crystal	space group	theory	result
BaMg6Ag2	P4/mmm	r2SCAN	mean Bader charge (Ba) 1.22 e; mean Bader charge (Mg) 0.45 e; mean Bader charge (Ag) -1.97 e
Li3Pb2NpSe6	C2/m	r2SCAN+rVV10	mean Bader charge (Li) 0.90 e; mean Bader charge (Pb) 0.95 e; mean Bader charge (Np) 1.89 e; mean Bader charge (Se) -1.08 e